Simulation summary

ZnAlSbTe [#31]
functional: MPB, on r2SCAN with the gap of HSE06
minimum pitch between two waveguides at 633 nm: 479 nm

MgZnAl2Sb2Te2 [P21], gap: G0W0, wavelength: 633, height: 127
functional: MPB, on r2SCAN with the gap of G₀W₀@r2SCAN
minimum pitch between two waveguides at 633 nm: 550 nm